compound  symmetry  method  calculated bandgap [eV]
Nb3Se2  I4/mmm  HSE06 hybrid DFT  0.00